Simulation summary

ordered Ga0.5Al0.5P (space group R3m), under biaxial strain of -0.75% in the (0001) plane by PET-OMAD-S (machine-learned potential) -> elastic strain energy 1.268 meV atom⁻¹, average in-plane stress (tensile positive) -1.347 GPa
AlPS4 (space group I-4), -3% biaxial strain in the (001) plane by PET-OMAD-S (machine-learned potential) -> elastic strain energy 2.394 meV atom⁻¹, average in-plane stress (tensile positive) -0.375 GPa